| crystal | system | method | remark | core-level Co 2p3/2 binding energy (from the Fermi level, calibrated to one measured line) [eV] |
|---|---|---|---|---|
| pristine CoSi2(111) terminated by a complete Si–Co–Si triple layer | surface Co atom (bonded to 7 Si, and to Si of the adsorbate; 0.5 Å below the adsorbate-free surface's top heavy atom; one of 2 alike) beside reacted Si2H6 (split into SiH3 (on Co) and SiH3 (on Co and Si)), coverage 0.91 per nm² | PBEsol ΔSCF on r2SCAN+rVV10 geometries | its lab check passed, but had no case like this; its calibration, in a metal, may not carry over; other products may be lower | 778.57 |
| pristine Co(0001) | surface Co atom (bonded to 9 Co, and to N of the adsorbate; 0.1 Å above the adsorbate-free surface's top heavy atom) beside intact adsorbed aniline, coverage 1.19 per nm² | RPBE ΔSCF on r2SCAN+rVV10 geometries | its lab check passed, but had no case like this; its calibration, in a metal, may not carry over; about the mean of a spin-split line | 778.15 |